DFT results

* trigonal MnCo₂Fe₃ [P-3m1, trigonal]: DFT-PBEsol theoretical energy gap 0.00 eV
* ScHf₃Pt₂, film with its surfaces parallel to the (110) planes, roughly 8 angstroms thick, using the ordered phase's crystallographic axes, outermost scandium atoms replaced by yttrium: hybrid DFT (HSE06) theoretical energy gap 0.00 eV
* tetragonal Co₃PtNi₂(001) [I4₁/amd, tetragonal], slab thickness = 15.8 Å: SOGGA theoretical energy gap 0.00 eV
* hexagonal Ti₂CSb(10-10) [P6₃/mmc, hexagonal], slab thickness = 8.3 Å: r2SCAN+SOC theoretical energy gap 0.00 eV
* hexagonal Ti₂VC(11-20) [P6₃/mmc, hexagonal], slab thickness = 5.9 Å: hybrid DFT (HSE06) theoretical energy gap 0.00 eV
* cubic Sr₂ScCuO₆ [Fm-3m, cubic]: MS-PBEl theoretical energy gap 0.00 eV
* orthorhombic TiTaVNbO₈ [Pmm2, orthorhombic]: DFT (r2SCAN) theoretical energy gap 0.00 eV
* monoclinic La₂PdNiCu(001) [P2₁/m, monoclinic], slab thickness = 14.0 Å: hybrid DFT (HSE06) theoretical energy gap 0.00 eV